Computed values

| Compound | Space group | Case | Functional | Remark | Result |
|---|---|---|---|---|---|
| cubic IrNiSi | F4̄3m, #216 | - | GGA-PBEsol | - | density of electronic states g(E) within roughly 0.2 eV on either side of the Fermi level 0.813 states/eV per atom; mean magnitude of the group velocity on the Fermi surface 3.635 10⁵ m/s |
| tetragonal Sr₂NbTiO₆ | I4/m, #87 | - | revPBE | - | density of electronic states g(E) within roughly 0.2 eV on either side of the Fermi level 0.224 states/eV per atom |
| rock-salt argentous fluoride | - | (110) biaxial strain, ε∥ = +1%, ε⊥ = 0 | GGA-PBEsol | doubtful | density of electronic states g(E) within roughly 0.2 eV on either side of the Fermi level 0.211 states/eV per atom |
| AgInCuSn | Pm | -1.2% biaxial strain in the (001) plane | GGA-PBEsol | - | density of electronic states g(E) within roughly 0.2 eV on either side of the Fermi level 0.340 states/eV per atom; E(ε) − E(0) 1.977 meV/atom |
| rhombohedral TiTaCSi | R3m, #160 | - | r²SCAN | - | density of electronic states g(E) within roughly 0.2 eV on either side of the Fermi level 0.553 states/eV per atom; mean magnitude of the group velocity on the Fermi surface 4.632 10⁵ m/s |
| TaNbC2 | P4/mmm | - | GGA-PBEsol | - | density of electronic states g(E) within roughly 0.2 eV on either side of the Fermi level 0.338 states/eV per atom; mean magnitude of the group velocity on the Fermi surface 8.476 10⁵ m/s |
| Ni3Fe | Fm-3m | - | GGA-PBEsol | doubtful | density of electronic states g(E) within roughly 0.2 eV on either side of the Fermi level 1.003 states/eV per atom; spin polarization near the Fermi level -56.25 % |
| tetragonal Nb₂RuCu | P4/mmm, #123 | -3% [001] uniaxial strain | r²SCAN | - | density of electronic states g(E) within roughly 0.2 eV on either side of the Fermi level 0.730 states/eV per atom; mean magnitude of the group velocity on the Fermi surface 3.073 10⁵ m/s; E(ε) − E(0) 4.047 meV/atom; uniaxial stress (+ tensile, − compressive) -2.362 GPa |
| hexagonal Pd₂CuBi | P6̄m2, #187 | using the Pd₂CuSn cell parameters | GGA-PBEsol | - | density of electronic states g(E) within roughly 0.2 eV on either side of the Fermi level 0.484 states/eV per atom; mean magnitude of the group velocity on the Fermi surface 6.222 10⁵ m/s |
| tetragonal PbZnSTe | P4/mmm, #123 | pressurized to 0.5 GPa | GGA-PBEsol | - | density of electronic states g(E) within roughly 0.2 eV on either side of the Fermi level 0.334 states/eV per atom; mean magnitude of the group velocity on the Fermi surface 5.730 10⁵ m/s |
| cubic ErNi₄In | F4̄3m, #216 | using the ErNi₄Au cell parameters | GGA-PBEsol | doubtful: the run may have ended in a false, metastable or unconverged electronic or spin state | density of electronic states g(E) within roughly 0.2 eV on either side of the Fermi level 3.204 states/eV per atom; spin polarization near the Fermi level -81.55 %; largest local spin magnetic moment μ_spin 2.540 μ_B |
| tetragonal WO₂F | P4/mmm, #123 | - | PW91 | - | density of electronic states g(E) within roughly 0.2 eV on either side of the Fermi level 0.339 states/eV per atom; mean magnitude of the group velocity on the Fermi surface 6.042 10⁵ m/s |